## lonsdaleite (C) (P63/mmc), -1.5% biaxial strain in the (10-10) plane
rSCAN results
calculated band gap: 3.47 eV
expt.: unstrained C (diamond): band gap = 5.5 eV (indirect, CVD diamond, EELS)

## In2FeF4 (I4/mmm)
PBEsol results
calculated band gap: 0.00 eV